{"compound": "ordered CdSe0.5Te0.5", "space_group": "P3m1", "method": "MACE-MPA-0 (machine-learned potential)", "volume [A^3/atom]": 33.5}
{"compound": "titanium vanadium silicide TiVSi4", "space_group": "Amm2", "system": "biaxial ε_∥ = -1.2%, (010) plane", "method": "PBEsol", "longest Si–neighbour distance in the first coordination sphere [Å]": 3.035, "strain along the (010) plane normal [%]": 0.977}